DFT results

Calculations on an O atom (bonded to H and O, and to Zr of the surface; donating an H bond to O) of intact adsorbed H2O2 on pristine monoclinic ZrO2(-111) (coverage 0.75 per nm²) with r²SCAN ΔSCF on r²SCAN+rVV10 geometries (remark: not checked against measurements; at best metastable, as a reacted form is lower; less sure, as electrons probably drifted into a level that the hole pulls down) yield an O 1s CLS vs. gaseous H2O2 (O site bonded to H and O) of -2.38 eV and a core-hole screening contribution to the O 1s binding-energy shift relative to O bonded to H and O in gaseous H2O2 of -2.70 eV.
Calculations on an O atom (neighbours Ga at 1.85 Å (which has 4 O), In at 2.07 Å (6 O), In at 2.14 Å (6 O)) in a-InGaZnO (In:Ga:Zn = 3:1:1) (defect-free, quenched sample 5) with HSE06 ΔSCF on r²SCAN geometries (remark: not checked against measurements; a learned potential made the glass) yield an O 1s binding energy relative to the average for oxygen in the defect-free film of 0.33 eV.